1. InGaO3 [R32], Pb substituting for Ga, 1 in 8: DFT (PBEsol) unit-cell edge length a 5.341 Å, c-axis lattice parameter 14.03 Å, average nearest-neighbor distance at the 6-coordinate dopant site 2.268 Å, volume change per atom 3.036 %
2. monoclinic ordered Al0.5Ga1.5NP [#6], S_P (next to 4 Ga), 1 in every 8 substituted: DFT (PBEsol) unit-cell edge length a 5.628 Å, b 3.449 Å, c-axis lattice parameter 6.200 Å, average nearest-neighbor distance at the 4-coordinate dopant site 2.362 Å, volume change per atom 0.109 %
3. tetragonal NbZrO4 [#115]: DFT (PBEsol) unit-cell edge length a 3.558 Å, c-axis lattice parameter 5.060 Å, theoretical density 6.432 g/cc, mean NN distance 2.058 Å, average distance between Zr and its 4 nearest neighbours 2.075 Å
4. spinel CuRh2Se4: DFT (PBEsol) unit-cell edge length a 10.22 Å [measured: a = 10.263 Å (spinel)]